DFT results

La3CuSnSe7 (space group P63) (under biaxial strain of +2.4% in the (0001) plane) was studied in r2SCAN (remark: without LO-TO splitting), where its highest zone-center phonon frequency equals 266 cm-1.
Sn2Pb3Se2Te3 (space group R3m) was studied in PBEsol (remark: without LO-TO splitting), where its highest zone-center phonon frequency equals 140 cm-1.
Within PBEsol, AgIn4AlSe8 (space group P-42m) (remark: without LO-TO splitting) is found to have a highest zone-center phonon frequency of 355 cm-1.
Within PET-OMat-S (machine-learned potential), TiRu4Zn2Ge (space group P4/mmm) (remark: without LO-TO splitting) is found to have a highest zone-center phonon frequency of 256 cm-1.